Nd₂O₂(CN₂) in P3̄m1 / r2SCAN+D4 / volumetric mass density 5.47 g/cc / energy relative to competing phases -66 meV/atom
Li₁₉Ga₈C₄₈ in P3̄m1 / r2SCAN+rVV10 / volumetric mass density 2.79 g/cc / energy relative to competing phases 16 meV/atom / cohesive energy of the solid 5.76 eV atom⁻¹ / DOS at the Fermi level 0.15 per eV per atom
Ti₇In₂Ga₂B₈ in P3̄m1 / DFT-r2SCAN / volumetric mass density 5.67 g/cc / energy relative to competing phases 45 meV/atom / cohesive energy of the solid 5.70 eV atom⁻¹ / DOS at the Fermi level 0.32 per eV per atom
Zn2AuScO4 in P-3m1 / DFT-r2SCAN / volumetric mass density 7.09 g/cc / energy relative to competing phases 13 meV/atom / cohesive energy of the solid 4.75 eV atom⁻¹
Sr₂CaCd₂As₂Se₂ in R3̄m / r2SCAN+rVV10 / volumetric mass density 5.17 g/cc / energy relative to competing phases 11 meV/atom / cohesive energy of the solid 3.73 eV atom⁻¹
SrCuSi in Immm / DFT-r2SCAN / volumetric mass density 4.38 g/cc / energy relative to competing phases 67 meV/atom / cohesive energy of the solid 3.80 eV atom⁻¹ / DOS at the Fermi level 0.48 per eV per atom
Nb₂WRe₅N₁₂ in Amm2 / DFT-PBEsol / volumetric mass density 11.19 g/cc / energy relative to competing phases 21 meV/atom / DOS at the Fermi level 0.38 per eV per atom
ordered K₁.₅Na₀.₅Sn₂O₃ in R3 / r2SCAN+rVV10 / volumetric mass density 4.36 g/cc / energy relative to competing phases 46 meV/atom / cohesive energy of the solid 4.10 eV atom⁻¹
ordered Hf₀.₅Zr₀.₅NI₀.₅Br₀.₅ in Pm / DFT-r2SCAN / volumetric mass density 5.82 g/cc / energy relative to competing phases 5 meV/atom / cohesive energy of the solid 5.81 eV atom⁻¹
Ti₅Re₄ in P3̄m1 / DFT-r2SCAN / volumetric mass density 11.82 g/cc / energy relative to competing phases -4 meV/atom / cohesive energy of the solid 6.39 eV atom⁻¹ / DOS at the Fermi level 0.74 per eV per atom
KIr₂ZnGe₂ in P4/nmm / r2SCAN+rVV10 / volumetric mass density 7.99 g/cc / energy relative to competing phases 28 meV/atom / cohesive energy of the solid 4.62 eV atom⁻¹ / DOS at the Fermi level 0.26 per eV per atom
Cs₂Ge₂Se₅ in I4̄2m / r2SCAN+rVV10 / volumetric mass density 4.16 g/cc / energy relative to competing phases 29 meV/atom / cohesive energy of the solid 3.39 eV atom⁻¹ [lab value: Cs2Ge2Se5 (monoclinic): density = 4.26 g/cm³ (calculated from X-ray cell)]
BiCdSbO₆ in P312 / DFT-r2SCAN / volumetric mass density 7.38 g/cc / energy relative to competing phases 69 meV/atom / cohesive energy of the solid 3.79 eV atom⁻¹
LiGaVO4 in Imma / DFT-r2SCAN / volumetric mass density 4.49 g/cc / energy relative to competing phases 90 meV/atom / cohesive energy of the solid 5.26 eV atom⁻¹
LaSc₂TlN in P4/mmm / DFT-r2SCAN / volumetric mass density 7.01 g/cc / cohesive energy of the solid 4.74 eV atom⁻¹ / DOS at the Fermi level 0.513 per eV per atom
Sr4La2Bi2Zn3NiTa4O24 in P-1 / DFT-r2SCAN / volumetric mass density 7.81 g/cc / energy relative to competing phases 38 meV/atom / cohesive energy of the solid 5.96 eV atom⁻¹